First-principles data

Crystal  Space group  System  Method  Surface energy [J/m2]
yttrium scandium nitride YScN2  I41/amd  (110)-oriented surface, 13.3-Å-thick slab  HSE06  2.31